Calculated properties

## bare Mo(110) slab, surface Mo atom (bonded to 10 Mo, and to F and Si of the adsorbate; level with the adsorbate-free surface's top heavy atom) beside intact adsorbed SiF2, coverage 0.89 per nm²
RPBE ΔSCF on r2SCAN+rVV10 geometries results
remark: its lab check passed, but had no case like this
Mo 3d5/2 BE (vs. E_F, one-point calibration to experiment): 227.78 eV
Mo 3d5/2 binding energy shift relative to the substrate peak: -0.11 eV

## clean MgO(100) slab, Mo atom (bonded to 6 C) of intact adsorbed Mo(CO)6, coverage 0.71 per nm²
PBEsol ΔSCF on r2SCAN+rVV10 geometries results
remark: its lab check passed, but had no case like this; its calibration, in a metal, may not carry over; a bond of the surface opens; less sure for a transition metal in a compound
Mo 3d5/2 binding energy (referenced to the vacuum level of the adsorbate-free surface, calibrated to one measured line): 232.63 eV

## clean C54-TiSi2(001) slab, Mo atom (bonded to 5 Cl, and to 2 Si and 2 Ti of the surface) of intact adsorbed MoCl5, coverage 0.64 per nm²
PBEsol ΔSCF on r2SCAN+rVV10 geometries results
remark: its lab check passed, but had no case like this; the thin slab distorts; the surface is metastable, as it has a lower form; its calibration, in a metal, may not carry over; at best metastable, as a reacted form is lower; about the mean of a spin-split line; less sure for a transition metal in a compound
Mo 3d5/2 BE (vs. E_F, one-point calibration to experiment): 228.08 eV